clean Si(111)-2×2 with adatoms, reaction GeH3SiH3(g) → GeH3* + SiH3* (dissociative adsorption; GeH3 goes to the Si adatom and SiH3 to the Si rest atom) at an adatom and the nearest rest atom (bare Si and bare Si), 1.54 nm² cell
functional: r²SCAN+rVV10
R(Ge-Si) in the transition-state geometry, new bond: 2.98 Å
d(Si–Si) at the TS (bond formed): 2.82 Å
TS bond length of the Ge–Si bond that is cleaved: 2.52 Å
lower bound on the imaginary frequency of the transition state: 163 1/cm